Within rVV10, Sr2CdO2I2 in C2/m is found to have an average electron effective mass of 0.31 m_0.
Within PET-OMat-S (machine-learned potential), RbInTe in Cmcm is found to have a ΔHf of -0.69 eV atom⁻¹.
Within r2SCAN+D3(BJ), C2Cl4N3Sb in No. 63 is found to have an average volume per atom of 20.4 Å3/atom.
Within AM05, ZrPd2In in No. 123 (remark: doubtful: it includes the strain energy of another functional's geometry) is found to have a ΔHf of -0.62 eV atom⁻¹.
GeH3Cl in No. 36 was studied in r2SCAN+D3(BJ), where its ΔHf equals -0.25 eV atom⁻¹.
C4Br4S3 in No. 2 (1 GPa) was studied in HSE06+D3, where its distance from sulfur to the furthest atom in its first coordination sphere equals 1.724 Å and its ΔV/V0 equals -10.82 %.
Within SevenNet-0 (machine-learned potential), IrHgTe4 in No. 10 is found to have an average volume per atom of 29.6 Å3/atom.
Within r2SCAN+D3(BJ), ordered Mo0.25W0.75S2 in No. 44 (uniaxial strain ∥ [100]: -1.5%) is found to have a directionally averaged hole effective mass (harmonic mean) of 0.692 m_0, a strain energy of 3.200 meV/atom and an applied uniaxial stress (σ > 0 for tension) of -3.770 GPa.
Within TASK, SmCr2Si2 in I4/mmm (remark: doubtful) is found to have a net magnetic moment μ of 2.38 μ_B/atom.
Within PBEsol, V2MoSi2 in No. 127 is found to have a calculated band gap of 0.00 eV.
C8H2F4O4 in No. 12 was studied in HSE06+D3(BJ), where its calculated lowest direct band-gap energy E_dir equals 5.246 eV.
V9Cr4 in No. 166 was studied in PBEsol, where its lowest zone-center optical phonon frequency (negative if imaginary) equals 90.85 cm^-1.
Within rev-vdW-DF2, K3AlF6 in I4/m is found to have an average electron effective mass of 0.55 m_0.
Within HSE06, TiIn7 in No. 225 (remark: doubtful) is found to have a Debye temperature from elastic constants of 98.95 K.
Within r2SCANh, SnC in No. 160 is found to have a calculated band gap of 1.65 eV.
Ga3B3As4P2 in P3m1 was studied in PET-MAD-S 1.6 (machine-learned potential), where its B0 equals 97 GPa.